First-principles data

Q: What does LDA give for CaO4 (P2/m, No. 10) (remark: without LO-TO splitting)?
A: The top zone-centre optical mode is 1406 cm^-1.